Simulation summary

orthorhombic barium zinc oxide (No. 63), pressurized to 10 GPa by DFT (r2SCAN) (remark: doubtful: two programs disagree under PBEsol) → longest Ba–X distance (X = first-shell neighbor) 2.693 Å
BaCF (C2/m), -1.2% biaxial strain in the (001) plane by DFT (r2SCAN) → longest Ba–X distance (X = first-shell neighbor) 2.953 Å, ε⊥ (normal to the (001) plane) 1.288 %
orthorhombic BaO3 (barium oxide) (No. 41), pressurized to 2.5 GPa by DFT (r2SCAN) → longest Ba–X distance (X = first-shell neighbor) 2.891 Å, volume change -4.413 %